{"formula": "Sr2MnO4", "sg": "I4/mmm", "case": "gap: G0W0, wavelength: 248, period: 100, width: 30, height: 150", "xc": "Meep, on r²SCAN with the gap of VASP's G₀W₀@r²SCAN", "248 nm extinction ratio as a wire-grid polarizer [dB]": 23.1, "TM transmittance of the wire-grid polarizer at 248 nm [%]": 50}
{"formula": "LiBa4Ag3", "sg": "Pmm2, orthorhombic", "xc": "r²SCAN+rVV10", "V/N [Å³ per atom]": 36.8}